Simulation summary

- hexagonal GaTc3Y2 in P63/mmc: r2SCAN density 8.16 g/cm³, cohesive energy 5.32 eV/atom, states at Fermi level 0.618 per eV per atom
- tetragonal Ni2KP4 in I4/mmm, (211) face, non-spin-polarized: r2SCAN work function 4.07 eV
- orthorhombic BiLuNa2Te4 in Imma: r2SCAN+rVV10 density 6.28 g/cm³, energy above competing phases 8 meV/atom, cohesive energy 3.49 eV/atom
- CaHg10TcTe4S8 in P1: r2SCAN+rVV10 largest atomic moment 2.90 μB, magnetisation 0.00 T, lead of parallel spins over the best other order -46 meV per magnetic atom
- HfGeO3 in R-3: r2SCAN density 6.09 g/cm³, cohesive energy 6.35 eV/atom
- cubic IrPS in P213: HSE06 formation energy -0.95 eV per atom
- cubic double perovskite WMgBa2O6: r2SCAN shear modulus 82 GPa, Young's modulus 205 GPa
- Ca4Ni4CrO3(PO4)(P2O7)3 in P1: r2SCAN+U bulk modulus 78 GPa